Task: estimate the r²SCAN result for a Ga atom (bonded to 4 O; 3.67 Å from the defect) at an O vacancy (charge 0; the missing O was bonded to 3 Ga; nearest metals Ga at 1.5 Å, Ga at 1.7 Å, Ga at 2.4 Å, Ga at 3.1 Å and Ga at 3.4 Å) in gallium zinc oxide (amorphous, 5 Ga per 1 Zn) (remark: such values missed their lab check; a learned potential made the glass).
Answer: quadrupole coupling C_Q of ⁷¹Ga 7.7 MHz and field-gradient asymmetry η 0.84

Q: What does r2SCAN with semicore states give for a Ga atom (bonded to 4 O at 1.82 to 1.89 Å) (the 3rd highest in coupling of 5 such) in indium gallium oxide (amorphous, 1 In per 5 Ga) (sample 6, generated by quenching, no defect introduced) (remark: such values missed their lab check; a learned potential made the glass)?
A: The quadrupole coupling C_Q of ⁷¹Ga is -14.0 MHz.

Q: What does LAK on r2SCAN geometries give for a Ga atom (bonded to 4 O; 3.90 Å from the defect) at an O vacancy with one H 2.6 Å away (charge -1; as H on metal; the missing O was bonded to 4 Ga; the metals nearest to the vacant site are Ga at 1.5 Å, Ga at 1.8 Å, Ga at 2.3 Å, Ga at 2.3 Å and Ga at 3.3 Å) in non-crystalline Ga₂O₃ (remark: such values missed their lab check; a learned potential made the glass; metals trap two of the electrons)?
A: The quadrupole coupling C_Q of ⁷¹Ga is -20.3 MHz.

Task: estimate the r2SCAN with semicore states result for a Ga atom (bonded to 4 O at 1.83 to 1.95 Å) (the highest in coupling of 3 such) in amorphous InGaZnO_x (In/Ga/Zn molar ratio 1/4/1) (sample 7, generated by quenching, no defect introduced) (remark: such values missed their lab check; a learned potential made the glass).
Answer: quadrupole coupling C_Q of ⁷¹Ga 23.5 MHz

Q: What does r2SCAN with semicore states give for a Ga atom (bonded to 4 O at 1.81 to 1.87 Å) (the 2nd highest in coupling of 3 such) in gallium zinc oxide (amorphous, 2 Ga per 1 Zn) (sample 5, generated by quenching, no defect introduced) (remark: such values missed their lab check; a learned potential made the glass)?
A: The quadrupole coupling C_Q of ⁷¹Ga is 16.4 MHz.